DFT results

bare, distorted (100) surface of cubic TaN, surface Ta atom (bonded to 3 N, and to N and F of the adsorbate; 0.3 Å above the adsorbate-free surface's top heavy atom) beside reacted NF3 (split into N (on Ta) and 3 × F (on Ta)), surface coverage 0.65 nm⁻²
functional: RPBE ΔSCF on r2SCAN+rVV10 geometries
remark: its lab check passed, but had no case like this; the thin slab distorts; the surface is metastable, as it has a lower form; the slab is probably too thin, so it may be 0.4 eV off; other products may be lower
Ta 4f7/2 binding energy shift relative to the substrate peak: 0.77 eV